Simulation summary

| Formula | Symmetry | Case | Theory | Result |
|---|---|---|---|---|
| C | Fd-3m, No. 227 | cleavage along the (110) plane, cleaved between atomic layers spaced 1.26 Å apart | DFT (r2SCAN) | rigid-body separation energy E<sub>sep</sub> at a crack opening of 0.15 Å 0.631 J/m²; rigid-body separation energy E<sub>sep</sub> at a crack opening of 0.3 Å 2.098 J/m²; rigid-body separation energy E<sub>sep</sub> at a crack opening of 0.45 Å 3.947 J/m²; rigid-body separation energy E<sub>sep</sub> at a crack opening of 0.53 Å 4.990 J/m²; rigid-body separation energy E<sub>sep</sub> at a crack opening of 0.6 Å 5.904 J/m²; rigid-body separation energy E<sub>sep</sub> at a crack opening of 0.8 Å 8.418 J/m² |
| Al | Fm-3m, No. 225 | (111) cleavage with W replacing Al atoms at the fracture plane, 1 W per 4 primitive in-plane unit cells (planar density 3.63 × 10¹⁴ cm⁻²), electrically neutral cell, fracture plane between layers initially 2.30 Å apart | DFT (r2SCAN) | rigid-body separation energy E<sub>sep</sub> at a crack opening of 0.25 Å 0.190 J/m²; rigid-body separation energy E<sub>sep</sub> at a crack opening of 0.45 Å 0.499 J/m²; rigid-body separation energy E<sub>sep</sub> at a crack opening of 0.51 Å 0.600 J/m²; rigid-body separation energy E<sub>sep</sub> at a crack opening of 0.65 Å 0.833 J/m²; rigid-body separation energy E<sub>sep</sub> at a crack opening of 0.9 Å 1.203 J/m²; rigid-body separation energy E<sub>sep</sub> at a crack opening of 1.4 Å 1.712 J/m² |
| SiC | P6<sub>3</sub>mc, No. 186 | cleavage along the (0001) plane, 4H polytype, cleaved between atomic layers 1.89 Å apart, giving one Si-terminated and one C-terminated surface | DFT (r2SCAN) | rigid-body separation energy E<sub>sep</sub> at a crack opening of 0.15 Å 0.293 J/m²; rigid-body separation energy E<sub>sep</sub> at a crack opening of 0.3 Å 0.956 J/m²; rigid-body separation energy E<sub>sep</sub> at a crack opening of 0.45 Å 1.774 J/m²; rigid-body separation energy E<sub>sep</sub> at a crack opening of 0.52 Å 2.174 J/m²; rigid-body separation energy E<sub>sep</sub> at a crack opening of 0.6 Å 2.631 J/m²; rigid-body separation energy E<sub>sep</sub> at a crack opening of 0.8 Å 3.732 J/m² |
| Cu | Fm-3m | cleavage through a sheet of S on Cu sites in the (111) plane, 4.52 S per nm² or 1 per 4 primitive cells of the plane, neutral cell, cut between atomic planes 2.06 Å apart | DFT (r2SCAN) | rigid-body separation energy E<sub>sep</sub> at a crack opening of 0.25 Å 0.186 J/m²; rigid-body separation energy E<sub>sep</sub> at a crack opening of 0.45 Å 0.475 J/m²; rigid-body separation energy E<sub>sep</sub> at a crack opening of 0.65 Å 0.773 J/m²; rigid-body separation energy E<sub>sep</sub> at a crack opening of 0.9 Å 1.105 J/m²; rigid-body separation energy E<sub>sep</sub> at a crack opening of 1.4 Å 1.578 J/m²; rigid-body separation energy E<sub>sep</sub> at a crack opening of 2.2 Å 1.945 J/m² |
| Ru | P6<sub>3</sub>/mmc, No. 194 | cleavage along the (01-12) plane, cleaved between atomic layers spaced 0.53 Å apart | DFT (r2SCAN) | rigid-body separation energy E<sub>sep</sub> at a crack opening of 1.05 Å 3.673 J/m²; rigid-body separation energy E<sub>sep</sub> at a crack opening of 1.4 Å 4.707 J/m²; rigid-body separation energy E<sub>sep</sub> at a crack opening of 1.9 Å 5.714 J/m²; rigid-body separation energy E<sub>sep</sub> at a crack opening of 2.6 Å 6.466 J/m²; rigid-body separation energy E<sub>sep</sub> at a crack opening of 3.6 Å 6.873 J/m²; unrelaxed W<sub>sep</sub> at large separation 7.024 J/m² |
| BaF<sub>2</sub> | Fm-3m, No. 225 | cleavage along the (110) plane, C1 (fluorite) structure, split between adjacent atomic planes spaced 2.19 Å, Ba and F in the top layer of each half | DFT (r2SCAN) | rigid-body separation energy E<sub>sep</sub> at a crack opening of 1.05 Å 0.639 J/m²; rigid-body separation energy E<sub>sep</sub> at a crack opening of 1.4 Å 0.810 J/m²; rigid-body separation energy E<sub>sep</sub> at a crack opening of 1.9 Å 0.964 J/m²; rigid-body separation energy E<sub>sep</sub> at a crack opening of 2.6 Å 1.071 J/m²; rigid-body separation energy E<sub>sep</sub> at a crack opening of 3.6 Å 1.127 J/m²; unrelaxed W<sub>sep</sub> at large separation 1.152 J/m² |
| Si | Fd-3m | cleavage through a sheet of Bi on Si sites in the (111) plane, 1.95 Bi per nm² or 1 per 4 primitive cells of the plane, neutral cell, cut between atomic planes 2.36 Å apart | DFT (r2SCAN) | rigid-body separation energy E<sub>sep</sub> at a crack opening of 0.25 Å 0.218 J/m²; rigid-body separation energy E<sub>sep</sub> at a crack opening of 0.45 Å 0.557 J/m²; rigid-body separation energy E<sub>sep</sub> at a crack opening of 0.56 Å 0.761 J/m²; rigid-body separation energy E<sub>sep</sub> at a crack opening of 0.65 Å 0.928 J/m²; rigid-body separation energy E<sub>sep</sub> at a crack opening of 0.9 Å 1.370 J/m²; rigid-body separation energy E<sub>sep</sub> at a crack opening of 1.4 Å 2.068 J/m² |